Bi3La19Sr5S29 in #1
functional: r²SCAN
shear modulus: 32 GPa
Young's modulus: 83 GPa